r2SCAN meta-GGA run on Al6As5Sb [R3], neutral Sb antisite on the As site (site 2 of 3), 48-atom supercell, referenced to the pure elements finished: defect formation energy = 0.85 eV